{"formula": "LiCm5S8", "sg": "I-4", "xc": "r²SCAN", "Li–S nearest-neighbor distance [Å]": 2.77, "nearest-neighbour distance d(Cm–S) [Å]": 2.79}